With r2SCAN meta-GGA, we obtain for Ba4CuO4 (P4/nmm) a formation energy of -2.42 eV per atom.

Calculations on TeSe2 (P-3m1) with r2SCAN+D4 yield a formation energy of 0.01 eV per atom.

Calculations on KLi$_{3}$ThO$_{4}$ (Pnma, no. 62) with r2SCAN meta-GGA yield a formation energy of -2.52 eV per atom.

With r2SCAN meta-GGA, we obtain for VNiSi$_{2}$ (P2$_{1}$/m, no. 11) a formation energy of -0.28 eV per atom.

With r2SCAN meta-GGA, we obtain for ThFe$_{2}$B$_{2}$ (Cmmm, no. 65) a formation energy of -0.19 eV per atom.

With r2SCAN meta-GGA, we obtain for ZrMoO$_{5}$ (P2$_{1}$/c, no. 14) a formation energy of -2.78 eV per atom.

Calculations on Ag3As2 (P3) with r2SCAN+rVV10 yield a formation energy of 0.04 eV per atom.

With r2SCAN meta-GGA, we obtain for Na2Ba3Pd4O8 (Pm) a formation energy of -1.61 eV per atom.

Calculations on ScMgMn$_{2}$Ge$_{2}$ (P4mm, no. 99) with r2SCAN meta-GGA yield a formation energy of -0.47 eV per atom.

With r2SCAN meta-GGA, we obtain for Tl$_{4}$TiO$_{4}$ (C2/m, no. 12) a formation energy of -1.58 eV per atom.

Calculations on Sr$_{3}$Y$_{2}$Sb$_{4}$ (Pnma, no. 62) with r2SCAN meta-GGA yield a formation energy of -1.23 eV per atom.

With r2SCAN meta-GGA, we obtain for clinopyroxene magnesium metagermanate a formation energy of -2.35 eV per atom. In the lab, MgGeO3 (phase not stated) shows a formation enthalpy of -1208.3 kJ/mol (298 K).